rhombohedral VGaMg2O6 in R3; DFT (r2SCAN); electron mass m* in the basal (ab) plane: 2.2 m0; electron effective mass along [001]: 4.5 m0
RbNiAsF6 in P3; r²SCAN+U; Ni magnetic moment: 1.72 Bohr magnetons
monoclinic VAlNd2O6 in P21/c; hybrid DFT (HSE06) (remark: 4f levels left out); computed band-gap energy: 2.94 eV
BaSr2Al2As4 in C2/m; hybrid DFT (HSE06); computed band-gap energy: 0.81 eV
monoclinic NiAg3Br2F6 in C2/m; r²SCAN+U; D(EF): 0.19 per eV per atom
tetragonal PdMnNb2 in P4/mmm; DFT (r2SCAN); hyperbolic bandwidth: 0.00 eV; average interband ε₂ between 800 and 2500 nm: 52
tetragonal CoBa2N2 in I4/mmm; DFT (r2SCAN); bulk modulus: 62 GPa
Li3LuAs2 in P-3m1; DFT (r2SCAN); Li–As nearest-neighbor distance: 2.51 Å; shortest Li–Li bond length: 2.61 Å; Lu–As nearest-neighbor distance: 2.92 Å
tetragonal PtNi in I4/mmm; DFT (r2SCAN); per-atom electron population of the occupied Ni(3d) states: 8.7; nickel 3d band centre (filled states only, Fermi level at zero): -2.13 eV; per-atom electron population of the occupied Pt(5d) states: 9.0; platinum 5d band centre (filled states only, Fermi level at zero): -3.60 eV
orthorhombic WCaON2 in Pmc21; DFT (r2SCAN); density ρ: 6.93 g/cc
monoclinic In2PtSr8 in C2/m; DFT (r2SCAN); Fermi-level DOS including spin-orbit effects: 0.73 per eV per atom
monoclinic BeCs2S2 in P21/c; r²SCAN+rVV10; ΔEf: -1.37 eV/atom
orthorhombic Ga2RbCsAs2O7 in Imm2; DFT (r2SCAN); volume per atom: 19.3 Å3/atom
rhombohedral AlHf6N in R-3; DFT (r2SCAN); plasma frequency: 2.77 eV; √⟨v_F²⟩: 2.69 ×10⁵ m/s; ρ0 × λ: 18.2 ×10⁻¹⁶ Ω m²; ωp,min: 2.52 eV; maximum plasma frequency: 3.21 eV; figure of merit ρλ along the optimal transport axis: 12.8 ×10⁻¹⁶ Ω m²
Heusler Cu2ZrAl in Fm-3m; DFT (r2SCAN); plasma frequency: 5.53 eV; √⟨v_F²⟩: 7.64 ×10⁵ m/s; ρ0 × λ: 12.3 ×10⁻¹⁶ Ω m²
Rb2NaTlP2 in Ibam; r²SCAN+rVV10; E_above_hull: 15 meV per atom; cohesive energy: 2.46 eV/atom; density ρ: 4.34 g/cc; formation enthalpy with spin-orbit coupling: -0.418 eV/atom
monoclinic PdYSr2O6 in P21/c; DFT (r2SCAN); C46: 4.6 GPa
Rb2Se2S in Cmc21; r²SCAN+rVV10 shifted to the HSE06 gap; long-wavelength refractive index: 2.10; high-frequency relative permittivity: 4.41; index of refraction n for 589 nm light: 2.37; zero-frequency electronic birefringence Δn(0): 0.474; Δn at 589 nm: 0.705; direct absorption onset at α = 1 μm⁻¹: 2.13 eV
C6H6AgBF4N4 in Pc; r²SCAN+rVV10; hole effective mass at 21° from the a axis: 1.2 m0; effective mass of holes at 21° to the ab-plane normal: 2.0 m0
cubic SnPr3 in Pm-3m; DFT (r2SCAN); abs. cross section per particle volume (small sphere in water, 400–700 nm): 21 μm²/μm³; abs. cross section per particle volume (small sphere in water, 700–1350 nm): 3.8 μm²/μm³
Na3PmTb2Te6 in C2/m; r²SCAN+rVV10 shifted to the HSE06 gap (remark: 4f levels left out); computed absorption edge offset above Eg: 1.05 eV; direct absorption onset at α = 10 μm⁻¹: 2.86 eV; optical absorption coefficient for vertical transitions at a wavelength of 589 nm: 0.00 per μm; ideal solar cell efficiency η (thickness L = 0.5 μm, direct absorption): 4.4 %
orthorhombic Sn2Al2Ca2O9 in Pbcn; r²SCAN+SOC; energy separation of the spin-split valence bands: 0.00 meV; spin-splitting parameter α of the valence band: 0.00 eV Å; spin splitting of the conduction band: 0.00 meV; conduction-band spin-splitting coefficient α: 0.00 eV Å
NaGaCr4S8 in F-43m; DFT (r2SCAN); Ga–S nearest-neighbor distance: 2.34 Å; Cr–S nearest-neighbor distance: 2.35 Å; Na–S nearest-neighbor distance: 2.50 Å
Pu2Ti2O7 in C2/m; r²SCAN shifted to the HSE06 gap; direct absorption onset at α = 1 μm⁻¹: 3.15 eV; computed absorption edge offset above Eg: 0.11 eV; direct absorption onset at α = 10 μm⁻¹: 3.45 eV; optical absorption coefficient for vertical transitions at a wavelength of 589 nm: 0.00 per μm; ideal solar cell efficiency η (thickness L = 0.5 μm, direct absorption): 3.2 %